Computed values

1. MnRhAs (P63mc), (11-20) surface, 6.0 Å film: r²SCAN (remark: doubtful: it includes the strain energy of another functional's geometry) surface energy 1.21 J/m2